First-principles data

With PBEsol on HSE06 geometries, we obtain for Re_Si in alpha-quartz SiO2 [P3221, no. 154] (charge -1, spin 2, about C2 symmetry, nucleus: Si with 4 O at 1.57 to 1.63 Å, 3.31 Å from the atom with the most spin, mean of 2 alike) (remark: the ground state is unsure; the isotropic part lacks core polarization) an A_iso(²⁹Si) of -9.86 MHz and a b(²⁹Si) (A∥ = a + 2b) of -0.67 MHz.